Calculated properties

formula & symmetry & functional & remark & mean lattice thermal conductivity at 300 K [W/(m K)] & lattice thermal conductivity along the c axis at 300 K [W/(m K)] & mean lattice thermal conductivity at 300 K with a single isotope of each element [W/(m K)] \\
\hline
CdCN$_2$ & R$\bar{3}$m, no. 166 & GGA-PBEsol & doubtful: two programs disagree under PBEsol & 5.899 & 6.673 & 5.944 \\